1. theta-Al2O3, V_Al–Hf_Al pair, charge -1, spin 1/2, on the Al site with 4 O at a mean 1.77 Å and the Al site with 6 O at a mean 1.93 Å, about Cs symmetry, nucleus: Al with 6 O at 1.84 to 2.05 Å, 1.89 Å from the atom with the most spin, mean of 2 alike: PBEsol on HSE06 geometries quadrupole coupling eQVzz/h of ²⁷Al 3.70 MHz, net spin on the atom (in its Voronoi cell) -0.004 electrons